Computed values

- Rb2Th2S5 (space group Cmce): r2SCAN+rVV10 heat of formation -2.1 eV/atom
- RuTiSi (space group Pnma, #62): r2SCAN meta-GGA volume-normalised absorption cross-section of a small spherical particle in water over 400–700 nm 10 μm²/μm³, volume-normalised absorption cross-section of a small spherical particle in water over 700–1350 nm 3.4 μm²/μm³